First-principles data

compound & system & functional & remark & result \\
\hline
gaseous Co(O2CH)2 & name: bis(formato)cobalt & G0W0@ωB97X-D3(BJ)//ωB97X-D3(BJ) & not checked against measurements & ionisation energy of occupied level 19, counted from the highest, degenerate levels grouped 17.1 eV; ionisation energy of occupied level 20, counted from the highest, degenerate levels grouped 17.5 eV; ionisation energy of occupied level 21, counted from the highest, degenerate levels grouped 17.7 eV; ionisation energy of occupied level 22, counted from the highest, degenerate levels grouped 20.9 eV; ionisation energy of occupied level 23, counted from the highest, degenerate levels grouped 30.9 eV; ionisation energy of occupied level 24, counted from the highest, degenerate levels grouped 34.1 eV \\
gaseous RhCp(CNMe) & name: (cyclopentadienyl)(methyl isocyanide)rhodium & G0W0@ωB97X-D3(BJ)//ωB97X-D3(BJ) & not checked against measurements; a ground state's spin is unsure & ionisation energy of occupied level 19, counted from the highest, degenerate levels grouped 17.5 eV; ionisation energy of occupied level 20, counted from the highest, degenerate levels grouped 18.6 eV; ionisation energy of occupied level 21, counted from the highest, degenerate levels grouped 22.0 eV; ionisation energy of occupied level 22, counted from the highest, degenerate levels grouped 24.9 eV; ionisation energy of occupied level 23, counted from the highest, degenerate levels grouped 26.4 eV; ionisation energy of occupied level 24, counted from the highest, degenerate levels grouped 29.7 eV \\
gaseous c-C4F7 & name: heptafluorocyclobutyl radical & G0W0@ωB97X-D3(BJ)//ωB97X-D3(BJ) & not checked against measurements & ionisation energy of occupied level 19, counted from the highest, degenerate levels grouped 29.0 eV; ionisation energy of occupied level 20, counted from the highest, degenerate levels grouped 38.6 eV; ionisation energy of occupied level 21, counted from the highest, degenerate levels grouped 40.3 eV; ionisation energy of occupied level 22, counted from the highest, degenerate levels grouped 40.9 eV \\
gaseous Ru(allyl)2(CO)2 & name: bis(allyl)dicarbonylruthenium & G0W0@ωB97X-D3(BJ)//ωB97X-D3(BJ) & not checked against measurements & ionisation energy of occupied level 19, counted from the highest, degenerate levels grouped 25.2 eV; ionisation energy of occupied level 20, counted from the highest, degenerate levels grouped 34.3 eV \\
gaseous Mo(allyl)(CO)2 & name: (allyl)dicarbonylmolybdenum & G0W0@ωB97X-D3(BJ)//ωB97X-D3(BJ) & not checked against measurements; a ground state's spin is unsure & ionisation energy of occupied level 19, counted from the highest, degenerate levels grouped 21.7 eV; ionisation energy of occupied level 20, counted from the highest, degenerate levels grouped 25.2 eV; ionisation energy of occupied level 21, counted from the highest, degenerate levels grouped 32.8 eV; ionisation energy of occupied level 22, counted from the highest, degenerate levels grouped 34.0 eV \\
gaseous ZrF4(NHMe2) & name: (dimethylamine)tetrafluorozirconium & G0W0@ωB97X-D3(BJ)//ωB97X-D3(BJ) & not checked against measurements & ionisation energy of occupied level 19, counted from the highest, degenerate levels grouped 39.7 eV \\
gaseous FeBr2(CO) & name: dibromo(carbonyl)iron & G0W0@ωB97X-D3(BJ)//ωB97X-D3(BJ) & not checked against measurements & ionisation energy of occupied level 19, counted from the highest, degenerate levels grouped 37.4 eV \\